{"formula": "Si(100)-(2×1) with the dangling bond of every dimer atom saturated by one Cl", "case": "Ta atom (in F5Ta; bonded to 5 F, and to Cl of the surface) of reacted TaF5 (turned into ClF5Ta (with Cl from the slab, on Si)), at a coverage of 0.85/nm²", "xc": "r²SCAN ΔSCF on r²SCAN+rVV10 geometries", "remark": "not checked against measurements; other products may be lower; less sure for a transition metal in a compound", "Ta 4f7/2 BE shift, initial-state part (reference: Ta bonded to 5 F in gas-phase TaF5) [eV]": -0.43}